The reaction Si-CH3 + HF → Si-F + CH4 of one molecule with one Si-CH3 bond in organosilicate glass (SiCOH) with one methyl group to each Si (modelled as Si22C22O33H66) (at one 1.84 Å bond picked as typical, with the attacked Si bonded to 3 O and 1 C, and the leaving C to 3 H and 1 Si at angles of 109°, 111° and 113° to the bond) was studied in r2SCAN on r2SCAN+rVV10 geometries (remark: the same calculation in r2SCAN+rVV10 missed its lab check on reaction energies; the glass is a bond-switching model), where its E(reacted glass) + E(gas-phase by-product) − E(pristine glass) − E(gas-phase reactant) equals -1.72 eV.
Within RPBE, O diffusion along the Σ3 (110) twist grain boundary in bcc Mo (remark: the same calculation in r2SCAN missed its lab check) is found to have an energy of substitutional O relative to the lowest-energy O configuration there of 1.05 eV and an excess energy of O on an interstitial site over the most favorable O configuration there of 0.00 eV.
Within rev-vdW-DF2//r2SCAN+rVV10, tetrakis(ethylmethylamido)hafnium adsorbed on a full inhibitor layer of butanethiol (bound by BuSH → C4H9S* + ½ H2; 5.7 per nm²) on bare Ru(0001) (1.57 nm² cell) (remark: not checked against measurements) is found to have an energy of molecular adsorption, with negative values meaning bound of -0.58 eV.
the gas-phase dissociation SiH2MeCl → SiH2Cl + CH3 was studied in r2SCAN-D4//ωB97X-D3(BJ) (remark: not checked against measurements), where its BDE(0 K) equals 3.57 eV.
Within r2SCAN+rVV10, single Cs atom on free-standing graphene with a six-atom vacancy (one ring removed) whose 6 edge atoms are each terminated by one F (where it lands) is found to have a Cs Bader charge of 0.94 e, a nearest-neighbor Cs–F distance of 2.95 Å and a nearest-neighbor Cs–C distance of 3.37 Å.
H atom transfer from adsorbed CH3CCH to the Si-terminated NiSi2(111) surface, leaving CH2CCH* was studied in r2SCAN+rVV10//rev-vdW-DF2 (remark: not checked against measurements), where its ΔE_r (each adsorbed species calculated separately) equals 0.24 eV.
Within r2SCAN ΔSCF on r2SCAN+rVV10 geometries, a C atom (in C6H10; bonded to 2 C, and to C of the surface) of reacted 3-hexyne (turned into C7H13 (with CH3 from the slab, on Si)) on α-cristobalite SiO2(101) with OSiMe3 and OH coverages of 2.4 and 2.4 nm⁻² (coverage 0.61 per nm²) (remark: not checked against measurements; one of several forms of this termination; other products may be lower) is found to have a core-level C 1s binding-energy shift (relative to C bonded to 2 C in gaseous hexyne) of -0.73 eV, an initial-state part of the C 1s shift (relative to C bonded to 2 C in gaseous hexyne) of 0.55 eV and a final-state (screening) part of the C 1s shift (relative to C bonded to 2 C in gaseous hexyne) of -1.28 eV.
Within RPBE on rescaled rev-vdW-DF2 geometries, tantalum replacing one molybdenum atom 2.4 Å beneath the silicon-terminated (10-11) face of hexagonal MoSi2 (remark: the same calculation in rev-vdW-DF2 missed its lab check on pure metals) is found to have a ΔE_sub (Ta from Ta(s), Mo to Mo(s)) of 0.32 eV and an energy change on moving the impurity to this site from an equivalent site 4.6 Å below the surface of 0.21 eV.
a cluster of 5 Al atoms on a 1L h-BN sheet (lowest form found, unreacted with the surface) was studied in r2SCAN+rVV10 (remark: this method missed its lab check), where its per-atom dissociation energy of the supported cluster into isolated adatoms equals 1.69 eV, its detachment energy of one atom to an isolated adatom equals 2.58 eV, its energy per atom relative to the bulk metal equals 1.76 eV, its E_bind per atom, free-atom reference (positive = stable) equals 1.98 eV and its energy required to break up into separate 3- and 2-atom clusters on the surface equals 3.18 eV.
Within r2SCAN meta-GGA, the F_O substitutional defect in an W(110)/amorphous HfO2/W(110) metal-insulator-metal stack (2.1 Å from the electrode's outer plane at interface 1, at a site bonded to 1 Hf + 3 W, 8.8×10¹³ per cm²) (remark: one site in one model; the defect moves or rebonds away from this site; only its sign was checked against measurements) is found to have a change in electron barrier height, ΔΦ_B,n (positive = higher EWF) of 0.11 eV.
Within LAK ΔSCF on r2SCAN geometries, an O atom (of a hydroxyl; neighbours Ga at 1.98 Å (which has 5 O), In at 2.29 Å (5 O), In at 2.57 Å (4 O); H at 0.976 Å; 0.98 Å from the defect) at interstitial H (charge -1; as a hydroxyl; nearest metals Ga at 2.6 Å, Ga at 2.6 Å, In at 2.8 Å, Ga at 3.1 Å and Ga at 3.1 Å) in amorphous In-Ga oxide (In:Ga = 1:5) (remark: a learned potential made the glass; metals trap two of the electrons, and in HSE06 such forms are almost never as stable as charge +1; without the cell's charged background, about 0.2 eV higher per unit of positive charge) is found to have a ΔE_B(O 1s) with respect to the pristine-film O average of 0.34 eV.
HfCp2Cl2 adsorbed on bare monoclinic WO3(001) (coverage 0.92 per nm², reacted: split into HfC10H10Cl (on O and W) and Cl (on W), 1 Hf-Cl bond opened) was studied in RPBE-D3//r2SCAN+rVV10 (remark: not checked against measurements; other products may be lower), where its ΔE_ads, reactive, from the gas phase (exothermic < 0) equals -0.95 eV.